Simulation summary

| formula | space group | system | functional | remark | result | experiment |
|---|---|---|---|---|---|---|
| Au$_{8}$Mo | I4/mmm | - | DFT-HSE06 | - | net moment 0.44 μB per atom | - |
| Nb$_{3}$Hf$_{3}$Ge$_{2}$Si | P$\bar{6}$2m | - | DFT-PBEsol | - | reflectance at 589 nm 57.10 %; refractive index at 589 nm 3.618; refractive index at 193 nm 1.811; extinction coefficient at 193 nm 1.802 | - |
| Sn$_{3}$SeTe$_{2}$ | P$\bar{3}$m1 | - | vdW-DF3-opt2 | without LO-TO splitting | top optical phonon 141 cm⁻¹ | - |
| Ga$_{2}$In | I4/mmm | - | DFT-PBEsol | - | volume 20.4 Å³ per atom | - |
| IrTiHf$_{2}$O$_{8}$ | C2/m | - | vdW-DF2 | - | net moment 0.08 μB per atom | - |
| Mg$_{6}$Cd$_{2}$S$_{5}$Te$_{3}$ | P3m1 | (0001) in-plane biaxial strain of +0.5% | SevenNet-0 (machine-learned potential) | - | volume 27.8 Å³ per atom | - |
| Ga$_{2}$S$_{3}$ | R$\bar{3}$m | pressurized to 6 GPa | HSE06+D3(BJ) | - | calculated band gap 0.46 eV | Ga2S3 (Cc) at ambient pressure: band gap 3.4 eV |
| In$_{2}$O$_{6}$BrCl | R3m | - | BLYP | - | lowest optical phonon at the zone centre (negative if imaginary) 19.51 cm⁻¹ | - |